- non-crystalline TiO$_2$ with 4.1 surface OH groups per square nanometer, reaction O-H* + MoCl5 → O-MoCl4* + HCl at a full inhibitor layer of acetylacetone (enol) (bound by Hacac + OH* → C5H7O2* + H2O; 2.0 per nm²), less one molecule per cell,, at a gas pressure of 10 Pa, in a 1.46 nm² simulation cell: transition-state theory on rev-vdW-DF2//r2SCAN+rVV10 (remark: not checked against measurements; one patch of a glass that a learned potential made; with estimated vibrations) Arrhenius activation energy of the reaction from the adsorbed state (400 °C) 0.20 eV, log10 of the rate constant of the reaction from the adsorbed state in s⁻¹ (400 °C) 11.7, log10 of the reverse rate constant in s⁻¹ (400 °C) 11.8, log10 of the reaction probability per collision (400 °C) 0.0
- non-crystalline Al$_2$O$_3$ with 7.2 surface OH groups per square nanometer, reaction O-H* + MoOCl4 → O-MoOCl3* + HCl at a full inhibitor layer of acetylacetone (enol) (bound by Hacac + OH* → C5H7O2* + H2O; 3.6 per nm²), less one molecule per cell,, at a gas pressure of 10 Pa, in a 1.11 nm² simulation cell: transition-state theory on rev-vdW-DF2//r2SCAN+rVV10 (remark: not checked against measurements; from a constrained structure, not a true saddle; one patch of a glass that a learned potential made; the slab has a lower form; with estimated vibrations) Arrhenius activation energy of the reaction from the adsorbed state (400 °C) 0.24 eV, log10 of the rate constant of the reaction from the adsorbed state in s⁻¹ (400 °C) 10.5, log10 of the reverse rate constant in s⁻¹ (400 °C) 9.2, log10 of the reaction probability per collision (400 °C) -2.2
- NH$_2$/NH-terminated amorphous Si$_3$N$_4$ (4.3 NH$_2$/nm², 4.3 NH/nm²), reaction N-H* + Ru(EtCp)2 → N-Ru(EtCp)* + EtCpH (Ru(EtCp)2 = bis(ethylcyclopentadienyl)ruthenium) at a full inhibitor layer of CF3COOH (bound by CF3COOH + NH2* → C2O2F3* + NH3; 3.4 per nm²), less one molecule per cell,, at a gas pressure of 10 Pa, in a 1.16 nm² simulation cell: transition-state theory on HSE06-D3(BJ)//r2SCAN+rVV10 (remark: not checked against measurements; its edge-sharing tetrahedra may be unusually reactive; one patch of a glass that a learned potential made; the slab has a lower form; with estimated vibrations) Arrhenius activation energy of the reaction from the adsorbed state (250 °C) 3.16 eV, log10 of the rate constant of the reaction from the adsorbed state in s⁻¹ (250 °C) -17.5, log10 of the reverse rate constant in s⁻¹ (250 °C) 7.4, Arrhenius activation energy of desorption of the gaseous product (250 °C) 0.71 eV, log10 of the rate constant of desorption of the gaseous product in s⁻¹ (250 °C) 11.5, log10 of the reaction probability per collision (250 °C) -29.0
- bare Mo(110), reaction [C4H9O3P]H* + HfCl4 → [C4H9O3P]HfCl3* + HCl at a full inhibitor layer of butylphosphonic acid (bound by BuPO3H2 → PC4H10O3* + ½ H2; 5.9 per nm²), less one molecule per cell,, 1.54 nm² cell, gas at 10 Pa: transition-state theory on r2SCAN+rVV10 (remark: not checked against measurements; a higher saddle may lie on the way; a lower path may exist; the reference layer relaxed to a lower form; with estimated vibrations) Arrhenius activation energy of the reaction from the adsorbed state (250 °C) 2.27 eV, log10 of the prefactor of the reaction from the adsorbed state in s⁻¹ (250 °C) 12.5, log10 of the rate constant of the reaction from the adsorbed state in s⁻¹ (250 °C) -9.4, log10 of the reaction probability per collision (250 °C) -23.1